First-principles data

Q: What does DFT-PBEsol give for SrCaN4 in C2 (uniaxial [010] strain of -1%)?
A: The volume per atom is 13.6 Å3/atom.

Task: estimate the PET-MAD-S 1.6 (machine-learned potential) result for Pt4Si3Ge in Pm.
Answer: volume per atom 15.5 Å3/atom

Q: What does r2SCAN+D3(BJ) give for In2Bi2Se5 in P-3m1 (-1.5% biaxial strain in the (0001) plane)?
A: The volume per atom is 26.8 Å3/atom.

Q: What does DFT-PBEsol give for Mo4IrRh3 in I4/mmm?
A: The volume per atom is 14.3 Å3/atom.